Simulation summary

[In(C<sub>5</sub>H<sub>7</sub>NO<sub>4</sub>)(H<sub>2</sub>O)<sub>3</sub>]+ in water, distorted octahedral, singlet, ligand bound by 1 amine N and 2 carboxyl O; ligand, in any protonation state: L-glutamate
functional: B3LYP-D4/C-PCM with no outer waters
maximum harmonic vibrational wavenumber: 3802 1/cm

a-In–Ga–Zn–O with cation ratio In:Ga:Zn = 1:1:4, O atom (bonded to 2 Ga and 2 Zn; 3.24 Å from the defect) at interstitial H (charge +1; as a hydroxyl; nearest metals Zn at 2.4 Å, Ga at 2.5 Å, Zn at 2.7 Å, Zn at 2.7 Å and Zn at 2.7 Å)
functional: LAK on r2SCAN geometries
remark: such values missed their lab check; a learned potential made the glass; includes a lasting rearrangement of the glass
C_Q(¹⁷O): 3.73 MHz

a-In–Ga–Zn–O with cation ratio In:Ga:Zn = 1:4:1, In atom (bonded to 5 O; 2.85 Å from the defect) at interstitial H (charge -1; as H on metal; nearest metals Ga at 1.6 Å, Zn at 2.5 Å, Ga at 2.7 Å, In at 2.9 Å and In at 3.3 Å)
functional: r2SCAN
remark: such values missed their lab check, which had only other elements; a learned potential made the glass; usually not the lowest form at this charge
¹¹⁵In NMR quadrupolar coupling parameter C_Q: -156 MHz
EFG tensor asymmetry: 0.71

the reaction SiF2(CH3)2* → SiF(CH3)2* + F* on Ru(0001)
functional: rev-vdW-DF2
remark: DFT didn't follow the whole path
length of the breaking Si-F bond in the transition state: 2.07 angstrom
imaginary frequency of the transition state (magnitude, rigid slab): 147 1/cm
net Bader charge of the adsorbate at the transition state: -0.43 e
ZPE correction to E<sub>a</sub>,fwd: -0.05 eV

amorphous InGaZnO4, O atom (bonded to 3 Ga at 1.85 to 1.99 Å), defect-free, quenched sample 2
functional: LAK on r2SCAN geometries
remark: such values missed their lab check; a learned potential made the glass
C_Q(¹⁷O): -2.74 MHz

the reactant complex of the gas-phase silylation ScCl3 + SiH2Cl2 → Sc(SiHCl2)Cl2 + HCl, singlet
functional: ωB97X-D3(BJ)
Sc-Cl internuclear distance for the bond broken in going from reactants to products: 2.30 angstrom
Mayer bond order of the Sc–Cl bond broken in the reaction: 0.97
H-Si internuclear distance for the bond broken in going from reactants to products: 1.47 angstrom
Mayer bond order of the H–Si bond broken in the reaction: 0.95
r_Sc–Si (bond formed during the reaction): 3.53 angstrom
Mayer bond order of the new Sc–Si bond made by the reaction: 0.00

gas-phase reaction Se(OEt)2 → Se(OH)(OEt) + C2H4
functional: transition-state theory on PBE0-D3(BJ)
remark: not checked against measurements
log10(k∞/s⁻¹) at 200 °C: -12.4
log10(k∞/s⁻¹) at 300 °C: -7.8
log10(k∞/s⁻¹) at 400 °C: -4.5

bare C54-TiSi2(001), surface Si atom (bonded to Ti, and to 2 O of the adsorbate; 0.7 Å above the adsorbate-free surface's top heavy atom) beside reacted RuO4 (split into O3Ru (on Si and Ti) and O (on Si and Ti)), coverage 0.64 per nm²
functional: RPBE ΔSCF on r2SCAN+rVV10 geometries
remark: its lab check passed, but had no case like this; the thin slab distorts; the surface is metastable, as it has a lower form; other products may be lower
Si 2p3/2 XPS peak position on a Fermi-referenced binding-energy scale calibrated with one measured line: 100.28 eV
E<sub>B</sub>(Si 2p3/2) − E<sub>B</sub>(substrate Si 2p3/2): 1.21 eV